DFT results

With r2SCAN+D3(BJ), we obtain for gold(III) chloride (AuCl3) (space group P21/c, #14) a shortest distance from Au to its first shell of neighbours of 2.258 Å and a longest distance from Au to its first shell of neighbours of 2.356 Å.
Calculations on Fe3Al2Ga (space group P-3m1) with PBEsol yield a volume of 11.6 Å³/atom.